compound; system; method; remark; base-10 logarithm of the equilibrium fractional coverage of the intact adsorbate at 250 °C, without reactions
a-SiO2 slab with 4.1 surface OH per nm²; "tetrakis(dimethylamido)hafnium adsorbed on a full inhibitor layer of butyl(dimethylamino)dimethylsilane (bound by SiMe2(nBu)(NMe2) + H* → SiC6H15* + C2H7N; 2.1 per nm²), less one molecule per cell,, 1.45 nm² cell, gas at 10 Pa"; transition-state theory on ωB97M-V//r2SCAN+rVV10; "not checked against measurements; one patch of a glass that a learned potential made; the slab has a lower form; with estimated vibrations"; -5.0
amorphous Si3N4 film surface with NH2 and NH site densities of 4.3 and 4.3 nm⁻², respectively; "Mo(CO)6 adsorbed on a full inhibitor layer of acetic acid (bound by AcOH + NH2* → C2H3O2* + NH3; 4.3 per nm²), less one molecule per cell,, 1.16 nm² cell, gas at 10 Pa"; transition-state theory on rev-vdW-DF2//r2SCAN+rVV10; "not checked against measurements; one patch of a glass that a learned potential made; the slab has a lower form; with estimated vibrations"; -9.0
Ru(0001) (clean surface); (ethylcyclopentadienyl)(pyrrolyl)ruthenium adsorbed, 1.01 nm² cell, gas at 10 Pa; transition-state theory on optB88-vdW//r2SCAN+rVV10; "not checked against measurements; crowded by its periodic images; the adsorbed molecule has a nearly broken bond"; 0.0
clean TiN(100) surface; TiI4 adsorbed, 1.16 nm² cell, gas at 10 Pa; transition-state theory on rev-vdW-DF2//r2SCAN+rVV10; not checked against measurements; 0.0
W(110) (clean surface); "methoxo(methyl)bis(methylcyclopentadienyl)hafnium adsorbed on a full inhibitor layer of bis(dimethylamino)dimethylsilane (bound by SiMe2(NMe2)2 → SiC4H12N* + C2H6N*; 1.3 per nm²), less one molecule per cell,, 1.48 nm² cell, gas at 10 Pa"; transition-state theory on rev-vdW-DF2//r2SCAN+rVV10; "not checked against measurements; with estimated vibrations"; -2.2
amorphous HfO2 with 6.7 OH per nm²; Mo(CO)6 adsorbed, 1.19 nm² cell, gas at 10 Pa; transition-state theory on r2SCAN+rVV10; "not checked against measurements; one patch of a glass that a learned potential made"; -6.6
a-Al2O3 slab with 7.2 surface OH per nm²; "Mo(C6H6)2 adsorbed on a full inhibitor layer of bis(dimethylamino)dimethylsilane (bound by SiMe2(NMe2)2 + H* → SiC4H12N* + C2H7N; 1.8 per nm²), less one molecule per cell,, 1.11 nm² cell, gas at 10 Pa"; transition-state theory on HSE06-D3(BJ)//r2SCAN+rVV10; "not checked against measurements; a structure isn't fully relaxed; one patch of a glass that a learned potential made; the slab has a lower form; with estimated vibrations"; -2.3